First-principles data

missing gallium atom with added H near the interface of amorphous HfO2 on amorphous InGa3Zn2O8, 3.0 Å into the a-InGa3Zn2O8 from interface 1 | DFT-r2SCAN (remark: one site in one model; the passivant doesn't stay bonded at the defect; its depth differs with its charge; this method missed its lab check) | r(O-H) at charge +1 0.972 angstrom | ωe of the O-H stretch, charge state +1 3622 cm-1 | O-H stretching-mode wavenumber including anharmonicity, charge state +1 3421 cm-1 | harmonic O-D stretching-mode wavenumber in the +1 charge state 2637 cm-1 | anharmonic fundamental O–²H stretch wavenumber, charge state +1 2530 cm-1
Mo(N(CH3)2)3 adsorbed on Mo(111) | rev-vdW-DF2 | minimum Mo(ads)-Mo(surf) bond distance 2.64 angstrom | minimum adsorbate–surface N–Mo distance 2.12 angstrom | Mo-N bond length of the adsorbed species 2.29 angstrom | longest C-N bond length in the adsorbate 1.48 angstrom
fcc Cu(111)/TiN(111)/fcc Cu(111) junction with 7 atomic layers of N-terminated rock-salt TiN, lowest layer named first, shared in-plane supercell holding 13:9:13 surface cells, peak strain 1%, angle between close-packed rows across the lower interface 14°, across the upper 14°, metal on the two sides in twinned orientations | DFT-r2SCAN (remark: an idealized interface) | bottom Cu net Bader charge per unit interface area 4.5 e/nm² | Bader charge per area on the TiN (positive = electron deficit) -9.0 e/nm² | upper copper net Bader charge per unit area 4.5 e/nm²
OH-terminated amorphous TiO2 (4.1 OH nm⁻²), reaction O-H* + MoCl5 → O-MoCl4* + HCl, surface cell area 1.46 nm² | HSE06-D3(BJ)//r2SCAN+rVV10 (remark: r2SCAN+rVV10 missed its lab check on barriers; one patch of a glass that a learned potential made) | apparent activation energy relative to the separated reactants -1.12 eV
bare W(110) surface, (cyclopentadienyl)tris(dimethylamido)hafnium adsorbed on a full inhibitor layer of benzenethiol (bound by PhSH → C6H5* + S* + ½ H2; 2.0 per nm²), 1.48 nm² slab cell, gas phase at 10 Pa | transition-state theory on optB88-vdW//r2SCAN+rVV10 (remark: not checked against measurements; with estimated vibrations) | log10 of the equilibrium fractional coverage by the intact molecule at 250 °C, ignoring reactions -4.9
a-InGaZnO4 model prepared by cooling at 3 K/ps, O atom (neighbours Zn at 1.84 Å (which has 4 O), Ga at 1.88 Å (5 O), In at 2.14 Å (6 O); 2.32 Å from the defect) at an O vacancy (charge 0; the missing O was bonded to 1 In, 1 Ga and 2 Zn; nearest metals Ga at 1.6 Å, Zn at 1.9 Å, Zn at 2.5 Å, In at 2.5 Å and Ga at 3.5 Å), broadening width 1 eV, energies corrected to reproduce the experimental peak in ZnO | r2SCAN with half a core hole (remark: such values missed their lab check; a learned potential made the glass) | O K-edge onset energy (σ = 0.25 Mb) 531.25 eV | centroid energy of the O K-edge absorption spectrum between 528 and 548 eV 539.17 eV | X-ray absorption peak energy Ep (O K edge, 1st of 3 peaks) 534.7 eV | E_peak (O K-edge XAS, 2nd of 3 peaks) 537.7 eV | O K-edge XAS peak energy E_peak (3rd of 3) 541.0 eV
an adlayer of CO on Si-terminated hexagonal MoSi2(10-11), 1.07 nm² cell | rev-vdW-DF2 (remark: not checked against measurements; the surface itself rearranges) | mean adsorption energy (per adsorbate, negative for favorable adsorption) at a surface density of 11.2 nm⁻² -0.71 eV
4H-carborundum, Ag_i center, total magnetic moment 0 μB for q = +1 and 1 μB for q = 0 | r2SCAN + one-dimensional multiphonon theory with HSE06 coupling (remark: one charge is never the lowest (negative U); one vibration describes it poorly; other routes probably dominate; such values missed their lab check badly, and real capture can be far faster) | direct multiphonon-emission cross section for valence-band hole capture at 300 K, q = 0 1.1e-24 cm²
cubic indium sesquioxide, F_O–F_i complex, charge +1, spin 1/2, about C1 symmetry, nucleus: In with 6 O at 2.08 to 2.26 Å, 2.16 Å from the atom with the most spin | DFT-HSE06 | quadrupolar coupling constant CQ of ¹¹⁵In 237 MHz | quadrupole asymmetry parameter 0.35 | spin density integrated over the atom's Voronoi cell -0.010 electrons | spin-up minus spin-down s occupation in the atom's PAW sphere -0.008 electrons | PAW-sphere p spin population of the atom -0.008 electrons | Nd↑ − Nd↓ in the atom's PAW sphere 0.002 electrons
dissociative electron ionisation of an isolated RhH(OAc)2 molecule giving neutral Rh(OAc)2, H⁺ and 2 outgoing electrons | ωB97M-V//ωB97X-D3(BJ) (remark: not checked against measurements) | thermochemical threshold at 0 K 15.95 eV
adsorbed C atoms on the Si-terminated RhSi(011) facet, MnP prototype, axis order b < a < c, supercell area of 1.58 nm² | optB88-vdW//rev-vdW-DF2 (remark: not checked against measurements) | mean energy of formation per adsorbate from CH4(g) and H2(g) at 0.6 per nm² 2.89 eV | mean energy of formation per adsorbate from CH4(g) and H2(g) at 2.5 per nm² 2.82 eV
initially bare Si(100), with buckled dimers (p(2×2)), after adsorbing 1.7 HCl per nm², removal of one surface atom as SiCl2(g), 1.18 nm² cell | r2SCAN+rVV10 (remark: not checked against measurements; an upper bound) | lowest-energy removal cost among the sites examined, any ligands taken off the surface 5.49 eV
short-circuited VN(001)/wurtzite AlN(0001)/VN(001) capacitor, d = 8 cation planes, B1-phase VN strained to be commensurate with the film, one domain, abrupt junctions, P pointing toward higher plane numbers | r2SCAN+rVV10 (remark: not checked against measurements; the electrode is strained by up to 7.3%; an electrode reconstructed) | mean net Bader charge on the cations of cation layer 7 2.40 e | mean net Bader charge on the cations of cation layer 8 2.37 e
bcc Mo(110) / 9 atomic planes of O-terminated monoclinic MoO2(010) / bcc W(110) junction, stack listed bottom to top, 12:3:12 surface unit cells, maximum strain 3.8%, twist between close-packed rows of successive crystals 12° then 12° | LDA + Landauer transport (remark: the same calculation in r2SCAN missed its lab check on sharp joins of pure metals; an idealized interface; a layer is distorted or partly rebuilt; its magnetic state is unsure; a lower structure may exist) | spin-up specific resistance 7.57 fΩ m² | spin-down RA product 7.57 fΩ m²
clean (100)-oriented TiN surface, inhibitor layer of N,N-dimethylaniline (bound by PhNMe2 → C8H10N* + ½ H2), surface cell area 1.78 nm² | RPBE//r2SCAN+rVV10 (remark: r2SCAN+rVV10 missed its lab check on layers' densities and losses; its electronic state is in doubt) | maximum coverage before sites run out or added molecules gain over 0.5 eV less than the first 2.2 molecules per nm²
SiH3N(CH3)2* on Si-terminated CoSi2(111) precovered by N(CH3)2* at 3.6 nm⁻², supercell area of 1.12 nm² | rev-vdW-DF2 (remark: this method missed its lab check on clean surfaces; it binds differently on the clean surface) | change in adsorption energy relative to the clean surface (positive = weaker binding) 0.56 eV